DFT-LDA run on ordered W0.75Mo0.25O3 (P4), W-site Nb (site 1 of 3), 1 in 6 (remark: doubtful: it includes the strain energy of another functional's geometry) finished: substitution energy E_sub = 0.89 eV